Computed values

| formula | space group | theory | C44 [GPa] | C55 [GPa] | C66 [GPa] | C15 [GPa] | C25 [GPa] | C35 [GPa] |
|---|---|---|---|---|---|---|---|---|
| monoclinic ordered LaSb<sub>0.5</sub>As<sub>0.25</sub>P<sub>0.25</sub> | P2/m | r2SCAN+rVV10 | 53.9 | 53.7 | 38.4 | -18.0 | 18.1 | 0.1 |